Calculated properties

| Compound | Space group | expt. | Theory | Remark | Result |
|---|---|---|---|---|---|
| cesium sodium hexacyanocobaltate(III) | P2_1/c, #14 | - | HSE06 | - | computed bandgap 6.88 eV |
| Y2Ir3PtAl4 | P-4m2, #115 | - | r2SCAN | - | N(E_F) 0.45 per eV per atom |
| NaScZrO4 | Pmc2_1, #26 | - | r2SCAN | - | electron band mass 2.00 mₑ |
| C21H17NO | P21 | - | r2SCAN+rVV10 | - | computed smallest valence-to-conduction band separation at the same k-point 3.14 eV |
| Ba2CuO2F2 | I4/mmm | - | r2SCAN | - | effective hole mass parallel to the ab plane 0.35 mₑ |
| lithium manganese phosphate | Cmcm, #63 | LiMnPO4 (Pnma): refractive index = 1.663 (at 589 nm, least principal value) | r2SCAN+U shifted to the HSE06 gap | - | refractive index n along [100] at λ = 589 nm 1.71; n (E ∥ b, λ = 589 nm) 1.72; refractive index at 589 nm for light polarized along c 1.70 |
| C3H10NI | P2_1/m, #11 | - | HSE06 | - | computed smallest valence-to-conduction band separation at the same k-point 5.78 eV; computed fundamental gap including spin–orbit effects 5.52 eV; computed minimum vertical band gap in the presence of SOC 5.52 eV |
| Sr5TeSe4 | I4/m | - | r2SCAN+rVV10 | - | rate of change of the band gap with pressure -51.4 meV/GPa; computed band gap volume deformation potential 2.27 eV; computed hydrostatic deformation potential of the lowest direct gap (dE/d ln V) 2.11 eV; B 44.2 GPa |
| Ru4AlGe3 | P4/mmm | - | r2SCAN | - | principal component of the electric field gradient at the aluminum site 0.52 ×10²¹ V/m²; quadrupole asymmetry parameter for aluminum 0.00; abs(C_Q) for Al 1.85 MHz; highest NQR transition frequency for Al 0.554 MHz |
| Sn4As3Se | Cmmm | - | r2SCAN+rVV10 | - | average interband dielectric loss factor ε″ over the 800–2500 nm band 30 |
| Sc3Pd | Immm | - | r2SCAN | - | imaginary part of the interband dielectric function at 3 eV 7.9; imaginary part of the interband dielectric function at 5 eV 6.4 |
| Ba2Cu5Al5 | Amm2, #38 | - | r2SCAN | metallic, and in good metals electrons carry most of the heat | ratio of bulk to shear moduli (K/G) 1.71; compressional wave velocity 4.88 km/s; sound velocity v_T (shear mode) 2.80 km/s; average speed of sound 3.11 km/s; Debye temperature (Θ_D) 346 K; minimum lattice thermal conductivity 0.82 W/mK |